compound & symmetry & functional & result \\
\hline
monoclinic Cu$_2$IO$_6$ & C2/m & r2SCAN+rVV10 & ρ 5.50 g cm⁻³; decomposition energy ΔE$_d$ (compound minus competing phases) 110 meV per atom; cohesive energy per atom 3.38 eV/atom; density of states at the Fermi energy 0.30 per eV per atom \\
CeK₃F₆ & Fm3̄m & r2SCAN+U & ρ 2.85 g cm⁻³; decomposition energy ΔE$_d$ (compound minus competing phases) 151 meV per atom \\